1. S-decorated O vacancy near the interface of amorphous SiO$_{2}$ on amorphous InGaZnO$_{4}$ (interface model 2), 1.3 Å from interface 2 on the amorphous InGaZnO$_{4}$ side: TASK (remark: one site in one model; shallow levels aren't counted; includes a wider rearrangement of the stack; its depth differs with its charge) stable charge with the Fermi level at the VBM of amorphous InGaZnO4 4 e, stable charge with the Fermi level at the CBM of amorphous InGaZnO4 0.00 e
2. In on Al's site near the interface of amorphous Al2O3 on amorphous InGaZnO4, 0.2 Å into the amorphous InGaZnO4 from interface 1, at a site bonded to 5 O: HSE06 (remark: one site in one model; shallow levels aren't counted) stable charge with the Fermi level at the VBM of amorphous InGaZnO4 2 e, stable charge with the Fermi level at the CBM of amorphous InGaZnO4 0.00 e
3. oxygen vacancy with 2 incorporated fluorine atoms near the interface of amorphous HfO$_{2}$ on amorphous InGaZnO$_{4}$, 0.0 Å from interface 1 on the amorphous HfO$_{2}$ side: HSE06 (remark: one site in one model; shallow levels aren't counted; includes a wider rearrangement of the stack) stable charge with the Fermi level at the VBM of amorphous InGaZnO4 2 e, stable charge with the Fermi level at the CBM of amorphous InGaZnO4 0.00 e